According to DFT-PBEsol, the (100) surface of SnGe5 (Cmc21) (12.3 Å film, hydrogen-capped) has a calculated electronic band gap of 0.8 eV. At the DFT-PBEsol level, SrPb3Ba2B2N6 (I4mm, No. 107) shows a V/N of 19 A^3/atom. At the DFT-PBEsol level, S replacing O (next to 4 Nd) in neodymium tin oxide (Fd-3m, No. 227) (1 in 28) shows a M_tot per cell of 24 μB and a largest local spin magnetic moment μ_spin of 2.866 μB. At the DFT-PBEsol level, K2CuO2 (I4/mmm, No. 139) shows a bulk modulus of 33 GPa. According to PBEsol+D3(BJ), the (100) surface of RbPO3 (P21/c) (11.9 Å film) has a calculated electronic band gap of 4.9 eV. At the HSE06+D3(BJ) level, a 2D slab of VPt3S2Se6 (Pm, No. 6) (1 layer) shows a VBM depth below vacuum of 6.0 eV. At the DFT-r2SCAN level, the (110) surface plane of TiVFeCo (F-43m, No. 216) (6.1 Å film) (remark: doubtful) shows an average nearest-neighbor distance ⟨d_NN⟩ of 2.459 Å, a film thickness t from the outermost nuclear positions of 4.361 Å and a minimum nearest-neighbour distance of 2.402 Å. At the DFT-HSE06 level, the neutral Co vacancy (4-fold site) in TiCo2NiSi2 (Pmn21, No. 31) (24-atom cell, from the pure elements) (remark: doubtful: it includes the strain energy of another functional's geometry) shows a formation energy E_f of 0.8 eV. According to r2SCAN+SOC, the (11-20) surface plane of BaMg2Ag4Zn (R-3m, No. 166) (11.5 Å film) has a D(E) averaged from about 0.2 eV below to about 0.2 eV above E_F of 0.484 states/eV per atom. According to PET-OMAD-S (machine-learned potential), the (100) surface plane of Ag5Sn (C2/m, No. 12) (9.5 Å film) has a specific surface energy of 0.8 J/m^2. According to EV93, a neutral Bi antisite on the Br site in CsSrBiBr6 (P312, No. 149) (27-atom cell) has a calculated widest band gap in the vicinity of the Fermi level of 1.312 eV and a calculated ε(lowest unoccupied) − ε(highest occupied) of 1.312 eV. At the DFT-PBEsol level, Zn replacing Si (site 2 of 2) in TiRu5Si4 (P4/mmm, No. 123) (1 in 16) (remark: doubtful) shows an energy of substitution of 0.8 eV. At the r2SCAN+rVV10 level, Ni replacing Pt (4-fold site) in Sr2RuPt3Ge4 (P-4m2, No. 115) (1 in 9) shows a D(E) averaged from about 0.4 eV below to about 0.4 eV above E_F of 0.423 states/eV per atom. According to HISS, the (11-20) surface of Au2Sn3 (R-3c) (10.9 Å film) has a work function φ of 4.4 eV. At the DFT-r2SCAN level, YLuSi2 (Pm) shows a V/N of 21 A^3/atom. According to DFT-PBEsol, Nb5AlSn2 (C2/c, No. 15) (remark: doubtful: the k-mesh, or the interpolation on it, may be too coarse) has a D(E) averaged from about 0.4 eV below to about 0.4 eV above E_F of 0.626 states/eV per atom. At the DFT-r2SCAN level, W substituting for Ti (next to 1 Rh and 12 Ti) in Ti5Rh (P4/mmm) (1 in 20) shows a lattice parameter a of 3.054 Å, a unit cell dimension c of 10.42 Å, a mean dopant–neighbour distance over the 13 closest atoms of 2.897 Å and a relative change in mean atomic volume of -0.829 %. According to DFT-r2SCAN, a neutral W antisite on the Cu site (14-fold site) in WRuCu2Al6 (Amm2, No. 38) (30-atom cell) has an average outward relaxation of the first-neighbor shell around the defect of 0.034 Å and a max. displacement of host atoms of 0.407 Å. According to HSE06+D3, Sn3S5Se (Cm) has a calculated electronic band gap of 2.0 eV. At the DFT-PBEsol level, a neutral Hg interstitial in MgHg3Zn2Te6 (P3m1) (36-atom cell, from the pure elements) shows a formation energy E_f of 1.3 eV. According to DFT-r2SCAN, the (11-20) surface plane of Cd3ZnSTe3 (R3m, No. 160) (4.4 Å film) has a VBM depth below vacuum of 5.8 eV. At the DFT-r2SCAN level, Ge replacing Sn in BaAu2Sn (P63/mmc, No. 194) (1 in 8) shows a lattice parameter a of 4.758 Å, a unit cell dimension c of 11.29 Å, a mean dopant–neighbour distance over the 6 closest atoms of 2.747 Å and a relative change in mean atomic volume of -0.808 %. At the PET-OMat-S+D3(BJ) (machine-learned potential) level, Sc3In2Al3N8 (P3m1) shows a bulk modulus of 155 GPa. At the PET-OMat-S (machine-learned potential) level, the neutral Ge vacancy (site 3 of 5) in Sn5Ge5Si6 (P3m1, No. 156) (48-atom cell, from the pure elements) shows a formation energy E_f of -0.4 eV.